DFT results

PBE+D3(BJ) gives a sheet of NbSn2S4Se2 (Cm) (1 layer) a N(E) within ~0.2 eV of EF of 0.215 states/eV per atom.